| compound | space group | system | method | remark | result |
|---|---|---|---|---|---|
| trigonal CrCdO6I | P312, trigonal | neutral O vacancy (VO), 27 atoms per supercell | DFT (PBEsol) | not the ground state; doubtful: the cell isn't fully relaxed | DOS within ~0.4 eV of E_F 0.250 states/eV per atom; spin polarisation in the vicinity of the Fermi level 98.04 %; net spin magnetization integrated over the cell 5 μ_B; highest spin moment of any atom 1.917 μ_B |
| trigonal Ta5NbAs3P3 | P3m1, trigonal | - | hybrid DFT (HSE06) | - | DOS within ~0.4 eV of E_F 0.132 states/eV per atom |